DFT results

formula & symmetry & functional & remark & result \\
\hline
Y6RuTe2 & P-62m, no. 189 & r2SCAN+rVV10 & metallic, and in good metals electrons carry most of the heat & bulk modulus divided by modulus of rigidity 2.29; vl 4.06 km/s; S-wave velocity VS 2.14 km/s; average elastic wave velocity vm 2.39 km/s; Debye temperature θD 238 K; minimum lattice thermal conductivity 0.52 W/(m·K) \\
Y8CSe4S3 & R-3m & r2SCAN & - & perceptual lightness L* 65; redness (a*) 19; b* (CIELAB color) 22; C* (CIELAB color) 29 \\
CsCl-type europium(II) telluride & - & r2SCAN+rVV10 & - & perceptual lightness L* 61; redness (a*) -5; b* (CIELAB color) 3; C* (CIELAB color) 6 \\
Cs4RbAu2H & C2/m, no. 12 & HSE06 & - & calculated band-gap energy 0.00 eV \\
Pt3AgB & P-6m2, no. 187 & r2SCAN & - & volume per atom 14.6 Å^3/atom \\
Tl2Ag2ThS4 & C2/m, no. 12 & r2SCAN+rVV10 & - & conduction-band density-of-states effective mass 0.38 m_0; effective DOS Nc (T = 300 K) 5.8e+18 per cm³; ΔE to next CB 1.11 eV; mh 1.8 m_0; hole density-of-states effective mass 2.3 m_0; effective valence band density of states (300 K) 8.5e+19 per cm³ \\
La3Mg7In4 & C2/m, no. 12 & r2SCAN & - & In 5p electron count per atom (filled states) 3.2; mean energy of the filled indium 5p states measured from the Fermi level -1.72 eV \\
Tm2H2BrCl3 & P3m1, no. 156 & r2SCAN+rVV10 & - & electron band mass 0.97 m_0 \\
Ca4AuBi2 & R-3m, no. 166 & r2SCAN+rVV10 & - & plasma frequency 2.56 eV; RMS Fermi velocity 4.02 ×10⁵ m/s; ρλ 30.9 ×10⁻¹⁶ Ω m²; min. plasma freq. 2.51 eV; largest principal plasma frequency 2.65 eV; resistivity × MFP along the best axis 29.5 ×10⁻¹⁶ Ω m² \\
TlIn5S6 & P2_1/m, no. 11 & r2SCAN+rVV10 & - & effective mass of electrons along the crystallographic b axis 0.34 m_0; conduction-band effective mass at 16° from the c axis 0.53 m_0; effective mass of conduction electrons along a direction inclined 16° to the reciprocal lattice vector a* 2.5 m_0 \\
Ba4Pt2Au & I-42d, no. 122 & r2SCAN & - & stiffness coefficient c11 58.5 GPa; stiffness coefficient c12 17.9 GPa; stiffness coefficient c13 18.4 GPa; stiffness coefficient c33 59.2 GPa; stiffness coefficient c44 9.7 GPa; stiffness coefficient c66 7.1 GPa \\
C2H6O2 & P212121 & r2SCAN+rVV10 & - & stiffness coefficient c11 18.7 GPa; stiffness coefficient c12 6.1 GPa; stiffness coefficient c13 13.5 GPa; stiffness coefficient c22 22.3 GPa; stiffness coefficient c23 5.0 GPa; stiffness coefficient c33 31.9 GPa \\